First-principles data

Compound & Space group & System & Functional & Result \\
\hline
CsK2RbAu2P2 & Pm & +2% biaxial strain in the (001) plane, other dimensions held & r2SCAN+D3(BJ) & energy relative to the unstrained cell 3.513 meV/atom; mean in-plane stress, positive in tension 0.887 GPa \\
AgGaGeSe4 & I-4 & +1.2% uniaxial strain along [100] & r²SCAN & energy relative to the unstrained cell 0.373 meV/atom; uniaxial stress, positive in tension 0.391 GPa \\
hexagonal ZnTe & P6422, hexagonal & +2.4% biaxial strain in the (11-20) plane, other dimensions held & r²SCAN & energy relative to the unstrained cell 11.53 meV/atom; mean in-plane stress, positive in tension 2.817 GPa \\
tetragonal K3VO4 & I-42m, tetragonal & +2% biaxial strain in the (001) plane & LDA & energy relative to the unstrained cell 1.573 meV/atom; mean in-plane stress, positive in tension 0.630 GPa \\
monoclinic Ba2SrCaS4 & P2/m, monoclinic & +2.25% uniaxial strain along [100] & PET-OMAD-S (machine-learned potential) & energy relative to the unstrained cell 2.615 meV/atom; uniaxial stress, positive in tension 1.327 GPa \\
monoclinic SnTaNbO6 & Cm, monoclinic & -0.5% biaxial strain in the (001) plane & LDA & energy relative to the unstrained cell 0.475 meV/atom; mean in-plane stress, positive in tension -1.098 GPa \\
thortveitite-type Sc2Si2O7 & - & +1.5% biaxial strain in the (100) plane & LDA & energy relative to the unstrained cell 3.507 meV/atom; mean in-plane stress, positive in tension 3.609 GPa \\
half-Heusler TaIrGe & - & +2% biaxial strain in the (110) plane, other dimensions held & SCAN+rVV10 & energy relative to the unstrained cell 21.91 meV/atom; mean in-plane stress, positive in tension 9.798 GPa \\
monoclinic Ag2Ga2SeSTe2 & C2, monoclinic & +1% biaxial strain in the (001) plane & LDA & energy relative to the unstrained cell 1.212 meV/atom; mean in-plane stress, positive in tension 0.766 GPa \\
tetragonal K2MgGeSe4 & I-42m, tetragonal & +3.6% biaxial strain in the (110) plane & PBEsol & energy relative to the unstrained cell 10.65 meV/atom; mean in-plane stress, positive in tension 1.718 GPa \\
BiSb3STe5 & Pm & +1.2% uniaxial strain along [001] & r2SCAN+D3(BJ) & energy relative to the unstrained cell 0.366 meV/atom; uniaxial stress, positive in tension 0.308 GPa \\
rhombohedral Y6MoO12 & R-3, rhombohedral & +1.5% shear strain between [11-20] and [1-100] & r²SCAN & energy relative to the unstrained cell 0.577 meV/atom; shear stress 0.916 GPa \\
monoclinic Sr2Ga2Al2TeS7 & Cm, monoclinic & +2.4% uniaxial strain along [100] & r²SCAN & energy relative to the unstrained cell 2.068 meV/atom; uniaxial stress, positive in tension 1.082 GPa \\
orthorhombic V3B4 & Immm, orthorhombic & +2% uniaxial strain along [100], other dimensions held & PET-OMat-S (machine-learned potential) & energy relative to the unstrained cell 6.404 meV/atom; uniaxial stress, positive in tension 11.84 GPa \\
trigonal Sn2GeSe3 & P3m1, trigonal & +1.6% biaxial strain in the (11-20) plane & PBEsol & energy relative to the unstrained cell 3.419 meV/atom; mean in-plane stress, positive in tension 1.321 GPa \\
orthorhombic Si2N2O & Cmc21, orthorhombic & -3% biaxial strain in the (010) plane & r²SCAN & energy relative to the unstrained cell 23.19 meV/atom; mean in-plane stress, positive in tension -10.48 GPa \\
tetragonal MgZn4Se2Te3 & I-4m2, tetragonal & +2.4% uniaxial strain along [001] & PBEsol & energy relative to the unstrained cell 1.771 meV/atom; uniaxial stress, positive in tension 0.961 GPa \\
monoclinic ordered Ge0.25Si0.75 & Cc, monoclinic & +1.5% uniaxial strain along [100] & PET-OMat-S (machine-learned potential) & energy relative to the unstrained cell 1.847 meV/atom; uniaxial stress, positive in tension 1.952 GPa \\
monoclinic Cd2HgSeTe2 & Cm, monoclinic & +2.25% shear strain between [001] and [010] & PBEsol & energy relative to the unstrained cell 0.972 meV/atom; shear stress 0.445 GPa \\
Be2ZnSe3 & Cc & +1.2% biaxial strain in the (001) plane & r²SCAN & energy relative to the unstrained cell 2.866 meV/atom; mean in-plane stress, positive in tension 1.983 GPa \\
tetragonal Al3PAs2 & I-4m2, tetragonal & -0.8% biaxial strain in the (110) plane & GFN1-xTB (tight binding) & energy relative to the unstrained cell 0.760 meV/atom; mean in-plane stress, positive in tension -0.720 GPa \\
rock salt BaTe & Fm-3m, cubic & -0.75% biaxial strain in the (001) plane & r²SCAN & energy relative to the unstrained cell 1.425 meV/atom; mean in-plane stress, positive in tension -0.632 GPa \\
monoclinic TeSe2 & C2/m, monoclinic & +2% uniaxial strain along [001] & r2SCAN+D4 & energy relative to the unstrained cell 1.342 meV/atom; uniaxial stress, positive in tension 0.760 GPa \\
tetragonal LiNi2P2 & I4/mmm, tetragonal & +3% biaxial strain in the (001) plane & PET-OMat-S (machine-learned potential) & energy relative to the unstrained cell 13.82 meV/atom; mean in-plane stress, positive in tension 5.566 GPa \\
triclinic MgBiSbF12 & P1, triclinic & +1.5% biaxial strain in the (001) plane & rVV10 & energy relative to the unstrained cell 1.028 meV/atom; mean in-plane stress, positive in tension 0.784 GPa \\
CdZn4S5 & R3m & +1.8% shear strain between [0001] and [11-20] & PBEsol & energy relative to the unstrained cell 0.502 meV/atom; shear stress 0.441 GPa \\
Mg2YSi2 & P4/mmm & +1.6% biaxial strain in the (001) plane, other dimensions held & PET-OMAD-S (machine-learned potential) & energy relative to the unstrained cell 5.185 meV/atom; mean in-plane stress, positive in tension 2.519 GPa \\
triclinic Li2InAlSeS3 & P1, triclinic & +0.8% biaxial strain in the (001) plane & PET-MAD-S 1.6 (machine-learned potential) & energy relative to the unstrained cell 0.383 meV/atom; mean in-plane stress, positive in tension 0.343 GPa \\
thortveitite-type Sc2Ge2O7 & - & -1.5% biaxial strain in the (100) plane & r²SCAN & energy relative to the unstrained cell 3.562 meV/atom; mean in-plane stress, positive in tension -3.048 GPa \\
cubic PoO2 & Fm-3m, cubic & +2% biaxial strain in the (001) plane & PBEsol & energy relative to the unstrained cell 12.39 meV/atom; mean in-plane stress, positive in tension 7.170 GPa \\
trigonal Hf2CN4 & P-3m1, trigonal & +1% uniaxial strain along [0001] & PET-OMat-S (machine-learned potential) & energy relative to the unstrained cell 1.057 meV/atom; uniaxial stress, positive in tension 2.744 GPa \\
Ba2ScO3F & P4/nmm & -0.8% uniaxial strain along [001] & r²SCAN & energy relative to the unstrained cell 0.354 meV/atom; uniaxial stress, positive in tension -0.857 GPa \\